DFT results

At the DFT-LDA level, YAH (yttrium monoaluminate) (4 GPa) (remark: doubtful: it includes the strain energy of another functional's geometry) shows a ΔH relative to R32 of -131.2 meV atom⁻¹.